bare α-Al2O3(0001), surface Al atom (bonded to 3 O, and to Se of the adsorbate; 0.6 Å above the adsorbate-free surface's top heavy atom) beside reacted H2Se (split into HSe (on Al) and H (on O)), coverage 0.73 per nm²
functional: HSE06 ΔSCF on r2SCAN+rVV10 geometries
remark: its lab check passed, but had no case like this; other products may be lower
Al 2p3/2 CLS relative to the substrate component: -0.27 eV